DFT results

formula	symmetry	case	theory	remark	result
tetragonal titanium(IV) selenide	P42/nmc, no. 137	on the lattice of ZrSe2	PBEsol	doubtful	electronic density of states near the Fermi level (within about 0.2 eV) 0.306 states/eV per atom
GaBAsSb	R3m	at 1 GPa	PBE	-	electronic density of states near the Fermi level (within about 0.2 eV) 0.366 states/eV per atom; average Fermi velocity 8.766 10⁵ m/s
trigonal niobium subcarbide	P-3m1, no. 164	-	LAK	-	electronic density of states near the Fermi level (within about 0.2 eV) 0.283 states/eV per atom; average Fermi velocity 3.675 10⁵ m/s
W2Mo	Fmmm	+1.5% uniaxial strain along [010]	r2SCAN	-	electronic density of states near the Fermi level (within about 0.2 eV) 0.444 states/eV per atom; average Fermi velocity 7.865 10⁵ m/s; axial stress under uniaxial loading (tensile positive) 6.045 GPa